DFT results

Formula, Space group, System, Theory, Electron affinity calculated with the slab's functional [eV], IP from the functional used for the slab [eV]
Th2N2Te, I4/mmm, (001) surface, r²SCAN, 3.92, 5.97
cuprous bromide-IV, -, (0 0 1) facet, r2SCAN+rVV10, 3.99, 5.31
Rb2TiCl4F2, C2/m, (110) surface, r2SCAN+rVV10, 4.59, 7.03